Simulation summary

1. a parallel bilayer of GaSe-type InS on ZrSe2 in AbC BccB stacking, sites lettered from the bottom, anions in capitals, strained to a common lattice: r2SCAN+rVV10 (remark: not checked against measurements) VBM at Γ relative to the vacuum level above -6.112 eV, layer-resolved VBM weight (layer 1, numbered bottom to top) 100 %, layer-resolved VBM weight (layer 2, numbered bottom to top) 0.00 %, conduction band edge at M with respect to the vacuum level above the slab -5.178 eV, fraction of the CBM probability density in layer 1 from the bottom 99 %, fraction of the CBM probability density in layer 2 from the bottom 1 %